First-principles data

Compound & System & Functional & Remark & Quadrupole coupling eQVzz/h of ⁹¹Zr [MHz] \\
\hline
m-zirconia & N on the O site complexed with F on the O site, charge -1, spin 1/2, on the O site with 4 Zr at a mean 2.21 Å and the O site with 3 Zr at a mean 2.09 Å, about C1 symmetry, nucleus: Zr with 6 O at 2.10 to 2.30 Å and 1 F at 2.18 Å, with the most spin & r2SCAN on HSE06 geometries & not checked against measurements & -18.6 \\